Simulation summary

We ran PBE on HfSnO4 [P-421m] and found that its volume is 12.7 Å³ per atom. When a Sn dopant on an Al site in Cu3Al [P4/mmm] (sublattice concentration 1/8) is calculated with PBE, the substitution energy is 1.03 eV.